compound	symmetry	case	theory	remark	lowest optical-branch frequency at the BZ center (negative for an imaginary mode) [cm-1]
Cu2ZnTiS4	Pmn21	-	PET-OMat-S+D3(BJ) (machine-learned potential)	-	44.31
Mg$_2$Cd$_4$Se$_4$TeS	Cm	-	PET-OMat-S (machine-learned potential)	-	37.91
KNaLiCu3P2	R3m	-	PET-MAD-S 1.6+D3(BJ) (machine-learned potential)	-	100.3
SiC	P-3m1	-	PET-OMAD-S (machine-learned potential)	-	154.2
zinc lead telluride ZnPbTe$_2$	P4/mmm	-	SG4	-	-68.47
Sn3SeTe2	I4/mmm	on the lattice of Pb3SeTe2	PET-OMAD-S (machine-learned potential)	-	-75.15
BaPbScTiO$_6$	F$\bar{4}$3m	-	GGA-PBEsol	-	-95.54
Pt-Cu compound Pt$_5$Cu$_3$	R$\bar{3}$m	-	MACE-MPA-0 (machine-learned potential)	-	68.45
CrPt6Bi	P4/mmm	-	MACE-MPA-0 (machine-learned potential)	-	45.56
Kr	P6$_3$/mmc	-	r2SCAN+D3(BJ)	-	23.84
alpha-MnSO$_4$	-	-3.6% biaxial (001) strain at constant perpendicular cell length	PET-OMat-S (machine-learned potential)	-	20.86
Co-Pt-Fe compound Co$_2$PtFe$_8$	C2/m	-	EAM (force field)	-	115.0
C50H48N6Se2	P-1	-	r2SCAN+D3(BJ)	-	32.86
vanadium molybdenum manganese silicide VMo$_2$Mn$_6$Si$_3$	C2/m	-	SevenNet-l3i5 (machine-learned potential)	-	81.91
strontium iron oxide SrFe$_2$O$_6$	P6$_3$/mcm	-	MACE-MPA-0 (machine-learned potential)	not the ground state	56.61
KAu$_2$PSe$_4$	I222	-	GGA-PBEsol	-	15.53
Y-Fe-Ga compound YFeGa$_5$	P4/mmm	-	GGA-PBEsol	-	87.20
HfS$_2$I$_2$	P$\bar{1}$	-	PET-MAD-S 1.6+D3(BJ) (machine-learned potential)	-	52.02
Sr$_2$CuPBi	P2$_1$/m	-	MACE-MPA-0 (machine-learned potential)	-	35.00
wurtzite InAs	P63mc	-	r²SCAN	-	41.81
hafnium tantalum carbide HfTa$_2$C	Cmmm	-	MACE-MPA-0 (machine-learned potential)	-	43.23
calcium zinc sulfide CaZn$_2$S$_3$	C2/m	-	PET-OMat-S (machine-learned potential)	-	-71.53
Nb-Mn-Fe compound Nb$_3$MnFe$_2$	P4/mmm	-	GGA-PBEsol	-	86.11
zinc selenide ZnSe	P6$_3$mc	-	r²SCAN	-	21.48
Ni-Pd compound Ni$_7$Pd$_2$	P$\bar{6}$2m	-	MACE-MPA-0 (machine-learned potential)	-	48.08
Pa-Ru-In compound PaRu$_2$In	Fm$\bar{3}$m	-	r²SCAN	-	108.6
Hf$_2$Ti$_6$SiGe$_3$	C2	-	PET-OMat-S (machine-learned potential)	-	101.1
ScNiZnAl	F-43m	-	GGA-PBEsol	-	115.8
Cu-In-Sn compound CuInSn	P4mm	-	PET-OMAD-S (machine-learned potential)	-	12.41
Ga5AsSb4	I-4	-	SevenNet-0+D3(BJ) (machine-learned potential)	-	63.11
ruthenium palladium nickel silicide RuPd$_4$NiSi$_3$	Amm2	-	GGA-PBEsol	-	65.20
hafnium zirconium chromium carbide HfZr$_2$CrC$_4$	C2/m	-	MACE-MPA-0 (machine-learned potential)	-	42.70